First-principles data

## O vacancy with Mg in place of Hf beside it near the interface of monoclinic HfO2(001) on amorphous SiO2, d = 0.2 Å from interface 1 into m-HfO2
TASK results
remark: one site in one model; a nearby site is lower; a lower state of another sort isn't counted; the same calculation in HSE06 missed its lab check
transition level above valence band of monoclinic HfO2 (0/-2): 3.65 eV